one-shot HSE06 on r2SCAN+rVV10 orbitals and geometries run on free-standing (110) slab of monoclinic (P21/c) ZrO₂ with 3 cation layers, bare (remark: not checked against measurements; the k-mesh can miss a band edge) finished: electron affinity from the bulk band edge for the surface with the higher vacuum level = 1.48 eV, electron affinity from the bulk CBM at the surface with the lower vacuum level = 1.38 eV
one-shot HSE06 on r2SCAN+rVV10 orbitals and geometries run on a free-standing (011) film of 8 cation layers cut from polar orthorhombic (Pca21) Hf0.5Zr0.5O2, polar axis c, Hf and Zr in alternate planes, with 1 NH3 taken up on each face per 37 Å² cell (remark: not checked against measurements; it may have no barrier to the lower form; sensitive to the arrangement of H; only metastable; the k-mesh can miss a band edge) finished: electron affinity E_vac − E_C (bulk E_C, surface with positive bound polarization charge) = 0.50 eV, electron affinity (EA) based on the bulk conduction band edge, on the face with negative polarisation charge = 2.57 eV
r2SCAN+rVV10 run on free-standing (011) slab of monoclinic (P21/c) HfO₂ with 8 cation layers, with 3 × (O replaced by NH) on each face per 37 Å² cell (remark: not checked against measurements; sensitive to the arrangement of H; the k-mesh can miss a band edge) finished: mean electron affinity χ of the two faces, referenced to the bulk conduction band minimum = 1.05 eV